First-principles data

We ran HSE06 on r2SCAN+rVV10 geometries on a zb-AlN supercell with Be substituted at 6.25% of the cation positions and 2.08% of the N positions emptied to compensate (σ = 0, single SQS configuration, Al₄₅Be₃N₄₇) (remark: not checked against measurements) and found that its relative energy with respect to the wurtzite phase is 32.0 meV per formula unit. We ran DD-PBE0 on HSE06 geometries on V(Zr) in zircon-type ZrSiO₄ (charge -3, spin 1/2, about Cs symmetry, nucleus: Zr with 8 O at 2.13 to 2.28 Å, 4.59 Å from the atom with the most spin) (remark: this charge is never the stable one; the state is in doubt; the isotropic part lacks core polarization) and found that its ⁹¹Zr anisotropic hyperfine coupling constant b (A∥ = a + 2b) is -0.03 MHz. We ran scalar-relativistic PBE0 on an isolated system of one neutral molybdenum atom and one neutral barium atom (lowest potential curve found, separated-atom asymptote set to zero) (remark: not checked against measurements) and found that its interaction energy at a separation of 0.35 Å is 8787.8 eV, its interaction energy at a separation of 0.4 Å is 6056.0 eV, its interaction energy at a separation of 0.45 Å is 4364.3 eV, its interaction energy at a separation of 0.5 Å is 3238.4 eV, its interaction energy at a separation of 0.6 Å is 1846.4 eV and its interaction energy at a separation of 0.7 Å is 1069.0 eV. We ran DD-PBE0 on HSE06 geometries on Mn(Si) in beta-silicon nitride (charge +1, spin 1, about Cs symmetry, nucleus: Si with 4 N at 1.72 to 1.75 Å, 2.95 Å from the atom with the most spin, mean of 2 alike) and found that its ∫(ρ↑ − ρ↓) dV over the atom's Voronoi cell is 0.008 electrons. When gaseous MoO2Br2 (name: dibromodioxomolybdenum) is calculated with binary-encounter-Bethe (BEB) theory on Hartree-Fock orbitals with an ωB97M-V threshold (remark: not checked against measurements; Hartree-Fock's electronic state may differ from DFT's), the total EI cross section (100 eV) is 12.6 Å², the total EI cross section (200 eV) is 10.2 Å², the total EI cross section (500 eV) is 6.09 Å² and the total EI cross section (1000 eV) is 3.73 Å². We ran transition-state theory on rev-vdW-DF2//r2SCAN+rVV10 on (diethylamino)trimethylsilane adsorbed on amorphous SiO2 with 4.1 OH per nm² (1.45 nm² cell) (remark: not checked against measurements; one patch of a glass that a learned potential made; the slab has a lower form) and found that its Arrhenius activation energy Ea,des for desorption of the intact molecule, T = 250 °C is 0.91 eV, its log10 of the rate constant for non-dissociative desorption in s⁻¹ at 150 °C is 8.0, its log10 of the rate constant for non-dissociative desorption in s⁻¹ at 250 °C is 10.0, its log10 of the rate constant for non-dissociative desorption in s⁻¹ at 350 °C is 11.4 and its log10 of the rate constant for non-dissociative desorption in s⁻¹ at 450 °C is 12.4. We ran rev-vdW-DF2 on the reaction TaCl* + H* → Ta* + HCl* on N-terminated ε-TaN(10-11) (remark: this method missed its lab check; freeing the products takes more than this barrier; only an estimate, as no saddle converged; a reactant or product has no intact minimum) and found that its activation energy Ea (reference: reactants adsorbed separately) is 3.62 eV. When a C atom (in C3H9Si; bonded to 3 H and Si; one of 3 alike) of the adsorbed product of the step Si-H* + SiMe3(NMe2) → Si-SiMe3* + HNMe2 on Si(111), with one H on each top Si atom (coverage 0.87 per nm²) is calculated with r2SCAN on r2SCAN+rVV10 geometries (remark: the product may have lower forms), the initial-state Bader charge of C (no core hole) is -0.75 e, the net Bader charge of the core-ionized carbon atom, core-hole charge included is -1.41 e and the change in adsorbate Bader electron population from the ground state to the core-hole state (overestimates electron transfer) is 0.47.